* thorium dioxide [No. 225]: r²SCAN+rVV10 ρ<sub>calc</sub> 10.05 g/cc, E<sub>compound</sub> − E<sub>competing</sub> phases -372 meV per atom, cohesive energy 8.27 eV atom⁻¹ [experiment: density 9.86 g/cm³ (theoretical density), cohesive energy 7.95 eV per atom (cubic, atomization enthalpy at 298 K, thermochemical cycle)]